Simulation summary

Ti2GaAl5 (Pbam) | r2SCAN | atomic volume 15.4 Å³/atom
intermetallic Cu3Ag (C2/m) | r2SCAN | absorption cross section per unit volume of a small sphere in water from 400 to 700 nm 30 μm²/μm³ | absorption cross section per unit volume of a small sphere in water from 700 to 1350 nm 0.90 μm²/μm³